DFT results

At the HSE06 ΔSCF on r²SCAN geometries level, an O atom (neighbours Ga at 1.84 Å (which has 4 O), In at 2.12 Å (3 O), Zn at 2.13 Å (4 O), In at 2.21 Å (6 O); 3.18 Å from the defect) at an O vacancy holding one H (charge -1; as H on metal; the missing O was bonded to 3 In; nearest metals In at 1.7 Å, In at 1.7 Å, In at 2.2 Å, Zn at 3.1 Å and Zn at 3.3 Å) in amorphous InGaZnO4 of low density (4.75 g/cm³) (remark: not checked against measurements; a learned potential made the glass; it may ionize in a larger cell; metals trap two of the electrons, and in HSE06 such forms are almost never as stable as charge +1; without the cell's charged background, about 0.2 eV higher per unit of positive charge) shows an O 1s binding energy relative to the average for oxygen in the defect-free film of -0.55 eV.

At the HSE06 ΔSCF on r²SCAN+rVV10 geometries level, an O atom (in C2H7O3Sn; bonded to C and Sn, and to Zn of the surface) of the adsorbed product of the step O-Sn(OMe)3* + H2O → O-Sn(OH)(OMe)2* + MeOH (earlier: Sn(OMe)4 monomer binds at O-H and loses OMe as MeOH) on hydroxylated wurtzite ZnO(0001) (5.6 bridging OH/nm²) (surface coverage 0.92 nm⁻²) (remark: not checked against measurements; the slab has an unscreened polarization field; the product may have lower forms) shows a core-level O 1s binding-energy shift (relative to O bonded to C and Sn in gaseous Sn(OMe)4) of -2.52 eV.

At the LAK ΔSCF on r²SCAN geometries level, an O atom (neighbours Zn at 1.90 Å (which has 3 O), Zn at 1.95 Å (4 O), Zn at 1.98 Å (4 O), Zn at 2.09 Å (4 O); 2.61 Å from the defect) at an O vacancy (charge +2; the missing O was bonded to 2 In and 2 Zn; nearest metals Zn at 2.1 Å, In at 2.2 Å, In at 2.6 Å, Zn at 2.8 Å and Zn at 3.1 Å) in amorphous In-Ga-Zn oxide (In:Ga:Zn = 5:1:6) (remark: not checked against measurements; a learned potential made the glass; without the cell's charged background, about 0.2 eV higher per unit of positive charge) shows an O 1s binding energy relative to the average for oxygen in the defect-free film of 0.82 eV.

According to HSE06 ΔSCF on r²SCAN+rVV10 geometries, an O atom (bonded to H and O, and to Ti of the surface) of intact adsorbed H2O2 on hydroxylated anatase TiO₂(001) at a terminal OH coverage of 4.7 nm⁻² (surface coverage 0.78 nm⁻²) (remark: not checked against measurements; the real surface's full reconstruction is left out; less sure, as electrons probably drifted into a level that the hole pulls down) has an O 1s core-electron binding energy shift (ΔCEBE) from the O with bonded neighbours H and O in H₂O₂ vapour of -0.51 eV.

According to r²SCAN ΔSCF, an O atom (neighbours Ga at 1.85 Å (which has 4 O), Ga at 1.87 Å (4 O), In at 2.19 Å (6 O)) in amorphous oxide of In and Ga in the atomic ratio 1:5 (melt-quench model no. 5, without defects) (remark: not checked against measurements; a learned potential made the glass) has an O 1s binding energy relative to the average for oxygen in the defect-free film of 0.12 eV.

At the PBEsol ΔSCF on r²SCAN geometries level, a v_O-Hᵢ pair in hafnon (hafnium silicate) (charge +1, atom: O with 1 Si at 1.61 Å and 2 Hf at 2.19 to 2.23 Å, 2.4 Å from the defect) (remark: such values missed their lab check; the H fills the vacancy) shows a change in oxygen 1s binding energy from its perfect-crystal value of 0.59 eV.

At the r²SCAN ΔSCF level, the O atom (of those within 4 Å) whose 1s level changes most at an O vacancy (charge +2) in amorphous In2O3 (remark: not checked against measurements; a learned potential made the glass; without the cell's charged background, about 0.2 eV higher per unit of positive charge; some sites aren't minima in HSE06; some sites include a lasting rearrangement of the glass) shows an O 1s ⟨ΔEb⟩ over 29 sites (zero at the mean O binding energy of the film without defects) of 0.33 eV, an O 1s core-level binding energy shift relative to the O average in the defect-free film (minimum over 29 sites) of -0.54 eV, a maximum ΔEB(O 1s) over 29 sites, referenced to the mean for O in the defect-free film of 1.20 eV, an O 1s ⟨ΔEb⟩ over the 17 sites with bonds to 3 In (zero at the mean O binding energy of the film without defects) of 0.17 eV and an O 1s ⟨ΔEb⟩ over the 11 sites with bonds to 4 In (zero at the mean O binding energy of the film without defects) of 0.56 eV.

At the HSE06 ΔSCF level, an O atom (bonded to 1 Si at 1.65 Å and 2 In at 2.15 to 2.18 Å; 3.9 Å from the defect's centre; 1.5 Å into the amorphous SiO2 from the interface) at an O vacancy with added H (charge +3; 1.8 Å into the amorphous InGaZnO4 from the interface) in a stack of amorphous SiO2 on amorphous InGaZnO4 (remark: atoms' shifts narrowly missed their lab check; one small model of the interface; includes a wider rearrangement of the stack; atoms move off their sites; the passivant doesn't stay bonded at the defect; a lower structure may be missing; includes this model's interface dipole) shows an O 1s core-level shift with respect to the mean binding energy in the interior of a-InGaZnO₄ without the defect of 2.31 eV.

At the PBEsol ΔSCF on r²SCAN+rVV10 geometries level, an O atom (in C8H10O2Ru; bonded to C, and to Hf of the surface) of the adsorbed product of the step Ru(dmbd)(CO)3 → Ru(dmbd)(CO)2* + CO (dmbd = 2,3-dimethylbutadiene) on hydroxylated m-HfO₂(-111) slab with 2.3 singly coordinated and 2.3 bridge-bonded OH groups per nm² of surface (surface coverage 0.76 nm⁻²) (remark: not checked against measurements; the product may have lower forms) shows a core-level O 1s binding-energy shift (relative to O bonded to C in gaseous Ru(dmbd)(CO)3) of -1.23 eV.

At the LAK ΔSCF on r²SCAN geometries level, an O atom (neighbours Ga at 1.80 Å (which has 4 O), In at 2.09 Å (5 O), In at 2.17 Å (6 O); 2.52 Å from the defect) at an O vacancy holding one H (charge -1; as H on metal; the missing O was bonded to 1 In and 3 Ga; nearest metals Ga at 1.4 Å, Ga at 2.0 Å, Ga at 2.3 Å, In at 3.1 Å and Ga at 3.3 Å) in amorphous In-Ga oxide (In:Ga = 1:2) (remark: not checked against measurements; a learned potential made the glass; metals trap two of the electrons, and in HSE06 such forms are almost never as stable as charge +1; without the cell's charged background, about 0.2 eV higher per unit of positive charge) shows an O 1s binding energy relative to the average for oxygen in the defect-free film of -0.99 eV.

According to r²SCAN ΔSCF on HSE06 geometries, an O atom (bonded to 1 H at 1.00 Å, 1 Ga at 1.90 Å and 1 Zn at 1.95 Å; bonded to the added H; 1.5 Å into the amorphous InGaZnO4 from the interface) at an O vacancy with added 2 H (charge +2; 1.7 Å into the amorphous InGaZnO4 from the interface) in a stack of non-crystalline Al₂O₃ layer over a non-crystalline InGaZnO₄ underlayer (remark: atoms' shifts narrowly missed their lab check; one small model of the interface) has an O 1s CLS vs. the same atom with the defect absent of 2.70 eV.

According to PBEsol ΔSCF on HSE06 geometries, an O atom (bonded to 1 S at 1.51 Å and 2 Hf at 2.27 to 2.35 Å; bonded to the added S; 1.5 Å into the amorphous HfO2 from the interface) at an O vacancy with added S (charge +6; 2.2 Å into the amorphous HfO2 from the interface) in a stack of non-crystalline HfO₂ layer over a non-crystalline In₂O₃ underlayer (remark: atoms' shifts narrowly missed their lab check; one small model of the interface; includes a wider rearrangement of the stack; includes this model's interface dipole) has an O 1s core-level shift with respect to the mean binding energy in the interior of a-In₂O₃ without the defect of 3.21 eV, an oxygen 1s chemical shift excluding final-state screening, referred to the average photoemission line inside the amorphous In₂O₃ film without the defect of 2.29 eV and an O 1s final-state shift, referenced to the mean peak position in the interior of the pristine amorphous In₂O₃ of 0.92 eV.

According to LAK ΔSCF on r²SCAN geometries, the O atom (of those within 4 Å) whose 1s level changes most at an O vacancy holding one H (charge -1; with two electrons trapped on metals) in amorphous oxide of In and Zn in the atomic ratio 2:1 (remark: not checked against measurements; a learned potential made the glass; without the cell's charged background, about 0.2 eV higher per unit of positive charge; most sites may ionize in a larger cell; some sites aren't minima in HSE06; some sites include a lasting rearrangement of the glass; most sites are probably less stable than at charge +1) has an O 1s ⟨ΔEb⟩ over 22 sites (zero at the mean O binding energy of the film without defects) of -0.33 eV, an O 1s core-level binding energy shift relative to the O average in the defect-free film (minimum over 22 sites) of -1.14 eV, a maximum ΔEB(O 1s) over 22 sites, referenced to the mean for O in the defect-free film of 0.22 eV, a mean O 1s binding-energy shift of the 4 sites coordinated by 2 In and 1 Zn, referenced to the mean for O in the defect-free film of -0.84 eV, an O 1s ⟨ΔEb⟩ over the 6 sites with bonds to 3 In (zero at the mean O binding energy of the film without defects) of -0.56 eV and a mean O 1s binding-energy shift of the 3 sites coordinated by 3 In and 1 Zn, referenced to the mean for O in the defect-free film of 0.09 eV.

According to HSE06 ΔSCF on r²SCAN+rVV10 geometries, an O atom (in C9H17N2O3Zr; bonded to O and C; accepting an H bond from O) of the adsorbed product of the step O-Zr(C5H5)(NMe2)2* + O3 → O-Zr(C5H5)(NMe2)(NMeCH2-OOOH)* (earlier: ZrCp(NMe2)3 binds at O-H and loses NMe2 as HNMe2) on α-cristobalite SiO2(101) with 4.9 single silanols per nm² (coverage 0.61 per nm²) (remark: not checked against measurements; the product may have lower forms; less sure, as electrons probably drifted into a level that the hole pulls down) has a ΔBE(O 1s) vs. O bonded to O in O₃(g) of -2.47 eV.

At the PBEsol ΔSCF on r²SCAN geometries level, a Ge_Ga-Hᵢ pair in β-gallium oxide (charge 0, on the Ga site with 4 O at 1.84 to 1.87 Å, atom: O with 1 Ge at 1.85 Å and 2 Ga at 1.87 to 2.03 Å, 1.9 Å from the defect) (remark: such values missed their lab check) shows an O 1s binding energy shift with respect to the corresponding site in the pristine bulk of 0.19 eV and a ΔEB(O 1s) relative to the perfect-crystal O site average of 0.30 eV.

At the HSE06 ΔSCF on r²SCAN geometries level, an O atom (neighbours Ga at 1.84 Å (which has 4 O), Ga at 1.86 Å (4 O), Zn at 1.95 Å (4 O)) in amorphous Ga-Zn oxide (Ga:Zn = 1:1) (defect-free, quenched sample 6) (remark: not checked against measurements; a learned potential made the glass) shows an O 1s binding energy relative to the average for oxygen in the defect-free film of 0.43 eV.

According to HSE06 ΔSCF, an O atom (bonded to 1 N at 1.54 Å and 2 Al at 1.77 to 1.84 Å; bonded to the added N; 5.1 Å into the amorphous Al2O3 from the interface) at an O vacancy with added N (charge +1; 5.3 Å into the amorphous Al2O3 from the interface) in a stack of non-crystalline Al₂O₃ layer over a non-crystalline InGaZn₄O₇ underlayer (remark: atoms' shifts narrowly missed their lab check; one small model of the interface) has an O 1s CLS vs. the same atom with the defect absent of 2.32 eV.

According to r²SCAN ΔSCF, an O atom (of a hydroxyl; neighbours In at 2.23 Å (which has 6 O), In at 2.24 Å (5 O), In at 2.35 Å (6 O); H at 1.027 Å; 1.03 Å from the defect) at interstitial H (charge -1; as a hydroxyl; nearest metals In at 2.3 Å, In at 2.4 Å, In at 2.7 Å, In at 2.9 Å and In at 2.9 Å) in amorphous In-Ga oxide (In:Ga = 3:1) (remark: a learned potential made the glass; metals trap two of the electrons, and in HSE06 such forms are almost never as stable as charge +1; without the cell's charged background, about 0.2 eV higher per unit of positive charge) has an O 1s binding energy relative to the average for oxygen in the defect-free film of 0.65 eV.

At the LAK ΔSCF on r²SCAN geometries level, an O atom (neighbours Ga at 1.83 Å (which has 4 O), Ga at 1.96 Å (5 O), Ga at 1.97 Å (5 O)) in amorphous oxide of Ga and Zn in the atomic ratio 5:1 (melt-quench model no. 7, without defects) (remark: not checked against measurements; a learned potential made the glass) shows an O 1s binding energy relative to the average for oxygen in the defect-free film of -0.47 eV.

At the r²SCAN ΔSCF on HSE06 geometries level, an O atom (bonded to 2 Al at 1.68 to 1.70 Å with an angle of 164°; 3.0 Å from the defect's centre; 4.8 Å into the amorphous Al2O3 from the interface) at an O vacancy with added 2 H (charge 0; 2.2 Å into the amorphous Al2O3 from the interface) in a stack of amorphous Al2O3 on amorphous SiO2 (remark: atoms' shifts narrowly missed their lab check; one small model of the interface) shows an O 1s CLS vs. the same atom with the defect absent of -0.09 eV.

At the r²SCAN ΔSCF on HSE06 geometries level, an O atom (bonded to 1 Ga at 1.88 Å, 1 In at 2.13 Å and 1 Hf at 2.15 Å; bonded to the added Hf; 3.3 Å into the amorphous InGaZn4O7 from the interface) at Hf on Zn's site with added H (charge +3; 3.5 Å into the amorphous InGaZn4O7 from the interface) in a stack of non-crystalline HfO₂ layer over a non-crystalline InGaZn₄O₇ underlayer (remark: atoms' shifts narrowly missed their lab check; one small model of the interface; includes a wider rearrangement of the stack) shows an O 1s CLS vs. the same atom with the defect absent of 0.45 eV.

At the HSE06 ΔSCF on r²SCAN geometries level, a hydroxyl's O at interstitial H (charge +1) in a-In–Ga–Zn–O with cation ratio In:Ga:Zn = 3:2:1 (remark: a learned potential made the glass; without the cell's charged background, about 0.2 eV higher per unit of positive charge; some sites include a lasting rearrangement of the glass) shows a mean O 1s binding-energy shift of the 4 sites coordinated by 2 In and 1 Zn, referenced to the mean for O in the defect-free film of 1.31 eV and a mean O 1s binding-energy shift of the 5 sites coordinated by 1 In and 1 Ga, referenced to the mean for O in the defect-free film of 1.57 eV.

At the LAK ΔSCF on r²SCAN geometries level, an O atom (of a hydroxyl; neighbours In at 2.22 Å (which has 6 O), In at 2.29 Å (5 O), In at 2.40 Å (6 O); H at 0.972 Å; 0.97 Å from the defect) at interstitial H (charge -1; as a hydroxyl; nearest metals Zn at 2.6 Å, In at 2.6 Å, In at 2.7 Å, In at 2.8 Å and In at 2.8 Å) in amorphous In-Zn oxide (In:Zn = 5:1) (remark: a learned potential made the glass; it may ionize in a larger cell; metals trap two of the electrons, and in HSE06 such forms are almost never as stable as charge +1; includes a lasting rearrangement of the glass; without the cell's charged background, about 0.2 eV higher per unit of positive charge) shows an O 1s binding energy relative to the average for oxygen in the defect-free film of 1.40 eV.

According to r²SCAN ΔSCF, a Na_Mg-v_O pair in magnesium oxide (MgO) (charge +1, atom: O with 5 Mg at 2.01 to 2.09 Å and 1 Na at 2.17 Å, 2.2 Å from the defect) (remark: such values missed their lab check) has a change in oxygen 1s binding energy from its perfect-crystal value of -0.15 eV, an O 1s initial-state CLS vs. defect-free bulk of -0.20 eV and a screening contribution to the O 1s binding-energy shift with respect to the pristine crystal of 0.05 eV.